When hexagonal tripotassium bismuthide [#194] (at 4 GPa) is calculated with GGA-PBEsol (remark: doubtful), the hole conductivity effective mass (directional harmonic mean) is 1.068 m_0.
We ran r²SCAN on yttrium zinc platinum oxide (Y₂ZnPtO₆) [#12] and found that its hole conductivity effective mass (directional harmonic mean) is 1.597 m_0.
We ran r²SCAN on Si₂CN₄ [#41] (-3% biaxial strain in the (010) plane) (remark: doubtful) and found that its hole conductivity effective mass (directional harmonic mean) is 2.217 m_0.
When PbHg4SeTe4 [Imm2] is calculated with HISS+SOC (remark: doubtful), the hole conductivity effective mass (directional harmonic mean) is 0.398 m_0.
We ran r2SCAN+D4 on GaAl₂PAs₂ [#44] (+6.75% shear strain between [100] and [001]) and found that its hole conductivity effective mass (directional harmonic mean) is 0.269 m_0, its ΔE vs. the undeformed cell is 19.39 meV atom⁻¹ and its shearing stress is 4.232 GPa.
We ran GGA-PBEsol on barium scandium bismuth oxide (Ba₂ScBiO₆) [#225] (remark: doubtful) and found that its hole conductivity effective mass (directional harmonic mean) is 1.125 m_0.
We ran PBEsol+U on manganese tin fluoride (MnSnF₆) [#2] (remark: doubtful) and found that its hole conductivity effective mass (directional harmonic mean) is 2.235 m_0.
We ran LDA on ZnMg₂BN₃ [#194] and found that its hole conductivity effective mass (directional harmonic mean) is 0.479 m_0.